Calculated properties

According to Meep, on r²SCAN, CoGa8Tb2 (P4/mmm) has a dense L/S contrast of the mask of 92.0 % and a mask-induced best-focus difference between two pitches of 11.3 nm.